Computed values

Within ωB97M-V/SMD//B3LYP-D4, the aqueous cleavage of the Si-Si bond of SiH3-SiH3 (a cluster model of silicon) by water (2 further explicit waters, in pure water, direct path with no adduct) (remark: this method missed its lab check) is found to have a ΔE‡_elec(gas) contribution to ΔG‡ (25 °C) of 171.5 kJ/mol, a continuum solvation correction ΔΔG_solv to the free-energy barrier at 25 °C of -67.3 kJ/mol, a zero-point correction to the Gibbs free energy barrier at 25 °C of 3.1 kJ/mol, a thermal contribution to the activation enthalpy (excluding zero-point energy) at 25 °C of -3.3 kJ/mol and an entropy term (-TΔS) of the free energy barrier at 25 °C of 41.7 kJ/mol.
the aqueous cleavage of the Ga-O bond of Ga(OH)2(H2O)-OSn(OH)3 (a cluster model of an oxide of In, Ga, Zn or Sn, such as IGZO or ITO) by HF with H3O⁺ (3 additional explicit water molecules, 1 M preassociated etchant, incoming ligand binds to the metal first) was studied in ωB97M-V/SMD//B3LYP-D4 (remark: this method missed its lab check; the metal has fewer neighbors than in many solids, so may react far more easily than its film; the metal may hold too few waters; ωB97M-V's barriers on metals are below measured ones; forms with a further bridge, which can be much lower, were left out), where its ΔE‡_elec(gas) contribution to ΔG‡ (25 °C) equals 42.9 kJ/mol, its continuum solvation correction ΔΔG_solv to the free-energy barrier at 25 °C equals 12.3 kJ/mol, its zero-point correction to the Gibbs free energy barrier at 25 °C equals -2.5 kJ/mol, its thermal contribution to the activation enthalpy (excluding zero-point energy) at 25 °C equals -2.8 kJ/mol and its entropy term (-TΔS) of the free energy barrier at 25 °C equals 4.3 kJ/mol.
Within ωB97M-V/SMD//B3LYP-D4, the aqueous cleavage of the Sc-O bond of Sc(OH)F(H2O)-OSc(OH)2(H2O) (a cluster model of Sc2O3) by F⁻ (3 further explicit waters, etchant at 1 mol/L, a path on which the metal first binds the new group) (remark: this method missed its lab check; the metal has fewer neighbors than in many solids, so may react far more easily than its film; the metal may hold too few waters; ωB97M-V's barriers on metals are below measured ones; forms with a further bridge, which can be much lower, were left out) is found to have a ΔE‡_elec(gas) contribution to ΔG‡ (25 °C) of 79.4 kJ/mol, a continuum solvation correction ΔΔG_solv to the free-energy barrier at 25 °C of -29.5 kJ/mol, a zero-point correction to the Gibbs free energy barrier at 25 °C of -6.6 kJ/mol, a thermal contribution to the activation enthalpy (excluding zero-point energy) at 25 °C of 1.0 kJ/mol and an entropy term (-TΔS) of the free energy barrier at 25 °C of -2.9 kJ/mol.
Within ωB97M-V/SMD//B3LYP-D4, the aqueous cleavage of the Zn-O bond of Zn(OH)(H2O)2-OSn(OH)3 (a cluster model of an oxide of In, Ga, Zn or Sn, such as IGZO or ITO) by H2O2 (keeping its O-O bond) (3 extra explicit H2O, [etchant] = 1 M, incoming ligand coordinates to the metal first) (remark: this method missed its lab check; the metal has fewer neighbors than in many solids, so may react far more easily than its film; the metal may hold too few waters; ωB97M-V's barriers on metals are below measured ones; forms with a further bridge, which can be much lower, were left out) is found to have a ΔE‡_elec(gas) contribution to ΔG‡ (25 °C) of 24.5 kJ/mol, a continuum solvation correction ΔΔG_solv to the free-energy barrier at 25 °C of 14.0 kJ/mol, a zero-point correction to the Gibbs free energy barrier at 25 °C of -2.0 kJ/mol, a thermal contribution to the activation enthalpy (excluding zero-point energy) at 25 °C of 0.6 kJ/mol and an entropy term (-TΔS) of the free energy barrier at 25 °C of -1.4 kJ/mol.